Mg2Sn3O8 [P63mc], holes / r2SCAN + spin-orbit coupling (remark: The holes are so heavy that they may hop rather than move in bands, which the calculation assumes) / Seebeck coefficient at 300 K (doping 1e+18 per cm³) 767 μV/K / Seebeck coefficient at 300 K (doping 1e+19 per cm³) 569 μV/K / Seebeck coefficient at 300 K (doping 1e+20 per cm³) 372 μV/K / Seebeck coefficient at 300 K (doping 1e+21 per cm³) 188 μV/K